Calculated properties

LuTh2H6 (I4/mmm) (spin-orbit: if heavy) was studied in the Boltzmann equation for a metal (on r2SCAN's electron-phonon coupling, with PBEsol's spin-orbit correction), where its resistivity due to electron-phonon scattering at 300 K equals 13.02 μΩ·cm, its phonon-limited resistivity at 300 K along the most conductive direction (r2SCAN, with any spin-orbit correction) equals 12.30 μΩ·cm, its ratio of worst-direction to best-direction resistivity in r2SCAN, after any SOC correction equals 1.09, its conduction-electron mean free path at 300 K calculated with r2SCAN plus any correction for spin-orbit interaction equals 19.9 nm, its τ_Drude (300 K, r2SCAN, SOC-corrected where applicable) equals 33.9 fs and its ρ(300 K) for 8 nm × 8 nm wire (r2SCAN, SOC-corrected where applicable) equals 22.4 μΩ·cm.

Within phonons alone in r2SCAN, at 300 K, AlB2-type BaGa2 (spin-orbit: if heavy) is found to have a resistivity due to electron-phonon scattering at 300 K of 82.85 μΩ·cm and a conduction-electron mean free path at 300 K calculated with r2SCAN plus any correction for spin-orbit interaction of 3.8 nm.

GdMnCoCu3 (Amm2) was studied in phonons alone in PBEsol, with the spins held in order, at 300 K, where its resistivity due to electron-phonon scattering at 300 K equals 23.40 μΩ·cm and its electron MFP for e-ph scattering ℓe-ph(300 K) equals 11.8 nm.

Within phonons alone in r2SCAN, at 300 K, Mo2SiP (P-6m2) (spin-orbit: if heavy) is found to have a resistivity due to electron-phonon scattering at 300 K of 17.92 μΩ·cm and a conduction-electron mean free path at 300 K calculated with r2SCAN plus any correction for spin-orbit interaction of 7.5 nm.